At the DFT-r2SCAN level, HfTi2Pt4Sb4 (space group Ama2) shows an atomic volume of 21.8 Å3/atom. According to DFT-PBEsol, MnRh2Ga (space group Fm-3m) (up-up-down-down magnetic structure) has a maximum site-projected spin moment of 3.518 μB, an E − E(FM start) of 49.41 meV per Mn atom and a N(E) within ~0.4 eV of E_F of 0.693 states/eV per atom.